Simulation summary

| crystal | space group | method | conduction-band effective mass [m₀] |
|---|---|---|---|
| Hf$_{2}$S$_{3}$Se | Pm | optB88-vdW | 0.55 |
| Li$_{3}$VS$_{3}$Se | R3m | DFT-HSE06 | 2.08 |
| Cs$_{5}$F$_{4}$Cl | C2/m | DFT-PBEsol | 0.41 |
| MgBe3Te4 | P-43m | r2SCAN+rVV10 | 0.41 |